First-principles data

Compound & Symmetry & System & Functional & Remark & Result \\
\hline
wurtzite ZnO(10$\bar{1}$0) face after fluorination to 11.9 F atoms per nm² & - & F atom (bonded to 2 Zn of the surface) of reacted F2 (split into 2 × F (on Zn)), θ = 0.75 nm⁻² & HSE06 ΔSCF on r²SCAN+rVV10 geometries & not checked against measurements; the surface is metastable, as it has a lower form; other products may be lower & chemical shift ΔE$_{b}$ of the fluorine 1s binding energy relative to fluorine bonded to fluorine in F$_{2}$ vapour -5.25 eV \\
bare cubic TaN(100), distorted & - & F atom (bonded to W, and to Ta of the surface; F-W 2.02 Å, F-surface Ta 2.33 Å) of intact adsorbed WF6, coverage 0.65 per nm² & r²SCAN ΔSCF on r²SCAN+rVV10 geometries & not checked against measurements; the thin slab distorts; the surface is metastable, as it has a lower form; a lower magnetic state wasn't used; the slab is probably too thin, so it may be 0.4 eV off; a bond of the surface opens & ΔBE(F 1s) vs. F bonded to W in WF$_{6}$(g) (adsorbate-free surface work function Φ added) -5.77 eV; F 1s BE shift, initial-state part (adsorbate-free surface WF added, reference: F bonded to W in gas-phase WF$_{6}$) -3.29 eV; F 1s BE shift due to final-state effects, referenced to F bound to W in WF$_{6}$ vapor (WF of the adsorbate-free surface added to the BE) -2.48 eV \\
monoclinic ZrO2 & P21/c & Ga on Zr's site next to interstitial F, charge 0, on the O site with 3 Zr at 2.05 to 2.16 Å, atom: F with 2 Zr at 2.15 to 2.19 Å, 7 O at 2.40 to 2.79 Å and 1 Ga at 2.52 Å, part of the defect & r²SCAN ΔSCF & such values missed their lab check, which had only other elements & F 1s binding energy minus that of fluorine substituting for oxygen in charge state +1 -1.27 eV; initial-state F 1s binding-energy shift with respect to the F_O defect with charge +1 -1.14 eV; final-state contribution to the F 1s core-level shift relative to F on the O site in charge state +1 -0.13 eV \\
Si0.5Ge0.5(100), with OH on each dimer's Si and H on its Ge, on alternate sides of the row & - & F atom (in C4F6; bonded to C; F-C 1.39 Å; one of 3 alike) of reacted hexafluorobutadiene (inserted into a surface Ge-Si bond), coverage 0.82 per nm² & r²SCAN ΔSCF on r²SCAN+rVV10 geometries & not checked against measurements; one random arrangement of the alloy; other products may be lower & F 1s core-level shift vs. the mean of the 6 F atoms bonded to C in gas-phase C$_{4}$F$_{6}$ -3.16 eV; ΔBE_i(F 1s) vs. gas-phase C$_{4}$F$_{6}$ (F bonded to C), mean over 6 such atoms -0.99 eV; final-state component of the F 1s core-level shift (CLS) vs. F bonded to C in gas-phase C$_{4}$F$_{6}$, mean of 6 such atoms -2.17 eV \\
clean C54-TiSi$_{2}$(001) & - & F atom (bonded to Ti of the surface; one of 3 alike) of reacted ClF3 (split into Cl (on Ti) and 3 × F (on Ti)), θ = 0.64 nm⁻² & r²SCAN ΔSCF on r²SCAN+rVV10 geometries & not checked against measurements; the thin slab distorts; the surface is metastable, as it has a lower form; other products may be lower & ΔE$_{B}$(F 1s) + Φ(adsorbate-free surface), relative to the average over 3 F bonded to Cl in gaseous ClF$_{3}$ -5.71 eV; initial-state part of the F 1s shift (relative to F bonded to Cl in gaseous ClF3, a mean over 3 such atoms, after adding the adsorbate-free surface's work function) -2.87 eV; final-state (screening) part of the F 1s shift (relative to F bonded to Cl in gaseous ClF3, a mean over 3 such atoms, after adding the adsorbate-free surface's work function) -2.84 eV \\
gaseous niobium pentafluoride (NbF5) & - & F atom (bonded to Nb; F-Nb 1.87 Å; one of 2 alike), single molecule in vacuum & all-electron r²SCAN ΔSCF on r²SCAN+rVV10 geometries & its lab check passed, but lacked some of these elements & F 1s XPS chemical shift referenced to the F atom bonded to H in the free HF molecule -1.85 eV \\
bare monoclinic HfO2(001) & - & F atom (in C5HF6O2; bonded to C; F-C 1.35 Å; one of 3 alike) of reacted hexafluoroacetylacetone (enol) (split into C5HF6O2 (on Hf and O) and H (on O)), coverage 0.95 per nm² & r²SCAN ΔSCF on r²SCAN+rVV10 geometries & not checked against measurements; the surface is metastable, as it has a lower form; other products may be lower & F 1s binding energy shift with respect to F bonded to C in Hhfac vapor, average of 3 like atoms -1.90 eV; initial-state part of the F 1s shift (relative to F bonded to C in gaseous Hhfac, a mean over 3 such atoms) -1.02 eV; final-state (screening) part of the F 1s shift (relative to F bonded to C in gaseous Hhfac, a mean over 3 such atoms) -0.88 eV \\
hydroxylated hexagonal La2O3(0001), with 10.0 OH per nm² & - & F atom (in ClF, which has no bond to the surface; bonded to Cl) of reacted ClF3 (split into ClF2 (on La) and F (on La)), coverage 0.83 per nm² & PBEsol ΔSCF on r²SCAN+rVV10 geometries & not checked against measurements; one of several forms of this termination; the surface is metastable, as it has a lower form; other products may be lower; a little less sure, as it converged slowly & F 1s core-level shift vs. the mean of the 3 F atoms bonded to Cl in gas-phase ClF$_{3}$ -4.42 eV \\